Simulation summary

[r2SCAN] ordered In0.5Ga0.5S (P63mc): magnetization M = 0.00 Bohr magnetons per atom